First-principles data

At the PBE level, MoFeCuMg (space group P4mm) (remark: doubtful: it includes the strain energy of another functional's geometry) shows a formation energy from the elements of 0.3 eV per atom.

According to r²SCAN, Cs2SiCl2F4 (space group I4/mmm) has a formation energy from the elements of -2.9 eV per atom.

At the PET-OMAD-S+D3(BJ) (machine-learned potential) level, In2GaSe2S (space group Cm) shows a formation energy from the elements of -0.5 eV per atom.

At the PBE+D3(BJ) level, TaNbCl8 (space group C2) shows a formation energy from the elements of -1.4 eV per atom.

At the PET-OMat-S+D3(BJ) (machine-learned potential) level, SiGe5N8 (space group R-3m) shows a formation energy from the elements of -0.3 eV per atom.

According to AM05, NiRu (space group P4/mmm) (remark: doubtful: it includes the strain energy of another functional's geometry) has a formation energy from the elements of 0.2 eV per atom.

According to LDA, a nanosheet of calcium dichloride (space group R-3m) (1 layer) (remark: doubtful: it includes the strain energy of another functional's geometry) has a formation energy from the elements of -2.7 eV per atom.

According to SevenNet-l3i5 (machine-learned potential), HfZr3O8 (space group C2/m) has a formation energy from the elements of -3.4 eV per atom.